Simulation summary

When the gas-phase dissociation RuCpMe → RuCp + CH3 is calculated with ωB97M-V//ωB97X-D3(BJ) (remark: not checked against measurements), the D_0 is 2.88 eV.

We ran r2SCAN+rVV10 on Au substituting for Se in free-standing monolayer 2H-MoSe2 (remark: a lower bound, as the guest's own compounds aren't counted; not checked against measurements) and found that its E_form of the neutral defect, Mo-rich, Au reference: fcc bulk is 2.21 eV and its E_form of the neutral defect, Se-rich, Au reference: fcc bulk is 3.23 eV.

We ran rev-vdW-DF2//r2SCAN+rVV10 on RuCp2 adsorbed on a free monolayer of WS2 (coverage 0.72 per nm², intact) (remark: not checked against measurements) and found that its E_ads (negative for stable adsorption) is -0.43 eV.

When BN(CH3)2_ads on molybdenum (111) is calculated with rev-vdW-DF2 (remark: this method missed its lab check), the ΔE_form (ref. BH3(g), NH3(g), CH4(g), H2(g)) is -0.95 eV.

When Nb adatom on freestanding O-doped divacancy graphene with 4 O atoms substituted at the vacancy edge is calculated with RPBE on r2SCAN+rVV10 geometries (remark: the same calculation in r2SCAN+rVV10 missed its lab check; a lower state that displaces an atom of the sheet isn't counted), the depth of the deepest binding site below the free-atom energy (positive if bound) is 3.63 eV and the lowest-energy-site energy with respect to an adatom on the pristine monolayer is -2.90 eV.

We ran B2GP-PLYP-D3(BJ)//ωB97X-D3(BJ) on the gas-phase dissociative ionization e⁻ + Ni(EtCp)(OH) → Ni(OH) + EtCp⁺ + 2 e⁻ (remark: not checked against measurements; spin-contaminated; an electronic state is unsure; a ground state's spin is unsure) and found that its thermochemical threshold Eth(0 K) is 11.60 eV.

When HfSi2 [Cmcm] is calculated with DFT-r2SCAN (remark: not checked against measurements), the Schottky disorder energy per formula unit, well-separated vacancies is 1.89 eV, the E_f of an antisite pair at infinite separation is 5.14 eV, the EFP(Hf) for a non-interacting vacancy and interstitial is 7.00 eV and the EFP(Si) for a non-interacting vacancy and interstitial is 4.17 eV.

We ran DFT-HSE06 on a regular C-C bond with added O near the interface of SiO2 on the polar faces of 4H-SiC (model 4) (1.1 Å into the 4H-SiC from its (0001) silicon-face interface with SiO2 (interface 1)) (remark: one site in one model; the defect moves or rebonds away from this site; the passivant doesn't stay bonded at the defect; includes a wider rearrangement of the stack; not checked against measurements) and found that its dissociation energy for release of a free O atom, defect charge q = +2 in both initial and final states is 5.62 eV, its dissociation energy for release of a free O atom, defect charge q = +1 in both initial and final states is 5.69 eV and its E_bind relative to an isolated O atom (Fermi energy at the 4H-SiC VBM, positive for exothermic binding) is 5.62 eV.